CsCl-type cobalt monosilicide, (001) in-plane biaxial strain of -2.25%, no out-of-plane cell relaxation by r²SCAN -> magnetic moment 0.4 μB per atom